Simulation summary

r2SCAN gives ordered Sn$_{0.5}$Si$_{0.5}$O$_2$ (Cmmm) a maximum eigenvalue of the hole effective-mass tensor of 1.68 m₀, an energy separation between the highest and second-highest valence bands at the VBM k-point of 0.89 eV, a smallest splitting between the lowest and next conduction bands near the conduction band minimum of 3.69 eV and a closest approach in energy of the top valence band to the next lower band around the VBM of 0.68 eV.
r2SCAN gives F$_6$NaP (P4$_2$/mcm) a magnetic moment of 0.00 Bohr magnetons per atom.
HSE06 predicts that HgPbS$_4$Zr (I$\bar{4}$) has a computed energy band gap of 1.96 eV.
PBEsol predicts that Cl$_6$CuPa (R$\bar{3}$) has a magnetic moment of 0.00 Bohr magnetons per atom.